Calculated properties

CHCHCHCHC* + O* → CCHCHCHC* + OH* step on the (0001) surface of Co; harmonic transition-state theory on RPBE//rev-vdW-DF2 (remark: the program warned about an electronic state); log10 of the forward rate coefficient in s⁻¹ per surface site at 200 °C, for unit coverages of the reactants 3.5; log10 of the forward rate coefficient in s⁻¹ per surface site at 300 °C, for unit coverages of the reactants 5.2; log10 of the forward rate coefficient in s⁻¹ per surface site at 400 °C, for unit coverages of the reactants 6.5; log10 of the reverse rate coefficient in s⁻¹ per surface site at 300 °C, for unit coverages of the reacting species 1.5
elementary step AlH(CH₃)₂Cl* → AlH(CH₃)Cl* + CH₃* on RhAl(110) with mixed Al/Rh termination; r2SCAN+rVV10//rev-vdW-DF2 (remark: this method puts whole depositions too far uphill; a bond is so stretched that an adsorbate may be little more than its pieces); surface reaction energy ΔE, each adsorbate in its own cell -0.22 eV